Simulation summary

[DFT-r2SCAN] AuGaTe (gold gallium telluride) (P-3m1, No. 164), (0001) slab: ionization energy = 5.68 eV
[DFT-r2SCAN] ScRhGe (scandium rhodium germanide) (Pnma, No. 62), (210) slab: E_surf = 1.66 J m-2
[DFT-r2SCAN] HfPdGe (hafnium palladium germanide) (P2_1/m, No. 11), (210) slab: E_surf = 1.71 J m-2
[DFT-r2SCAN] Hf2FeGe2 (hafnium iron germanide) (C2/m, No. 12): magnetic moment per atom = 0.00 Bohr magnetons per atom
[DFT-r2SCAN] La3ZnO (Imma), (101) surface (remark: on the LaZn side of (101), next to La and Zn, at a higher saddle than the lowest, with the bond at 1.41 Å): ETS(N2 dissociation, r²SCAN) = -2.025 eV
[DFT-r2SCAN] PrRhSi2 (praseodymium rhodium silicide) (Cmcm, No. 63), (131) slab: work function φ = 3.84 eV
[RPBE] luberoite (Pt5Se4), (001) slab: RPBE ΔE_ads(*H) = 0.02 eV, RPBE ΔE_ads(*S) = 0.46 eV, RPBE adsorption energy difference E_ads(H) − E_ads(S) = -0.45 eV
[r2SCAN+rVV10] UNi4Zn intermetallic (F-43m, No. 216): calculated density = 11.35 g/cm³, decomposition energy (negative if stable) = -7 meV per atom, energy of cohesion = 4.81 eV per atom, Fermi-level density of states = 0.88 per eV per atom
[DFT-r2SCAN] RhAlGe (rhodium aluminum germanide) (P2_1/m, No. 11): V/N = 16.5 Å³ per atom
[HSE06 with spin-orbit coupling where it matters, at 300 K] Pb2Te5 (lead telluride) (P1, No. 1): hole density-of-states effective mass (HSE06) = 0.59 mₑ
[DD-r2SCANH with spin-orbit coupling] ZnAlAsSe (R3m, No. 160): computed band-gap energy = 2.64 eV
[r2SCAN+rVV10] Ag3InI6 (silver indium iodide) (C2, No. 5), (111) slab: E_surf = 0.19 J m-2
[r2SCAN+rVV10] RaCa3Ti4O12 (radium calcium titanium oxide) (I4mm, No. 107): magnetic moment per atom = 0.00 Bohr magnetons per atom
[r2SCAN+rVV10] AgCuHgGeTe4 (101) (I-4, No. 82): E_surf = 0.42 J m-2
[DFT-HSE06] HoBiS3 (holmium bismuth sulfide) (Pnma, No. 62) (remark: 4f levels left out): computed direct band gap = 2.57 eV
[derived from HSE06, and from the study of doping limits (r2SCAN, against HSE06's band edges)] SrCaGe (Pnma): energy difference between the n-type and p-type doping limits = 1.93 eV